- Al5Co6Ga3 (Pm), Pm atomic arrangement with 50% mixed pairs: LDA (remark: doubtful: it includes the strain energy of another functional's geometry) relative energy vs. the Pm ordering with 75% heteroatomic pairs 1.855 meV/atom